| Crystal | System | Theory | Remark | Result |
|---|---|---|---|---|
| isolated slab with 5 metal-atom layers built from bulk P42/nmc HfO2 in the (101) orientation | indexing cell 3.6 Å × 3.6 Å × 5.2 Å, H2O uptake of 3 per 45 Å² per side | one-shot HSE06 on r2SCAN+rVV10 orbitals and geometries | the same calculation in r2SCAN+rVV10 missed its lab check; it may have no barrier to the lower form; only metastable | surface energy (mean of both faces, relative to the crystal and free H2O at 0 K) -0.03 J m⁻²; adsorption energy per H2O relative to the bare film (negative if favorable) -1.142 eV |
| free-standing (011) slab of polar orthorhombic (Pca21) Hf0.5Zr0.5O2 with 12 cation layers | polar axis along c, alternating Hf and Zr planes, 1 OH⁻ adsorbed on the positive surface and 1 H⁺ on the negative surface per 37 Å² cell | one-shot HSE06 on r2SCAN+rVV10 orbitals and geometries | not checked against measurements | surface energy (mean of both faces, relative to the crystal and free H2O at 0 K) 1.09 J m⁻²; energy with respect to the bulk monoclinic (P21/c) phase and isolated H2O at 0 K 277.8 meV per cation; relative energy of the parent bulk polymorph, referenced to bulk monoclinic P21/c 66.1 meV per cation |
| a free-standing (100) film of 4 cation layers cut from polar orthorhombic (Pca21) ZrO2 | polar axis c, bare | r2SCAN on r2SCAN+rVV10 geometries | not checked against measurements; it may have no barrier to the lower form; only metastable | surface energy (mean of both faces) 1.89 J m⁻²; ΔE vs. bulk monoclinic (P21/c) 807.8 meV per cation; vacuum-level difference ΔE_vac between the two sides (absolute value) 0.34 eV |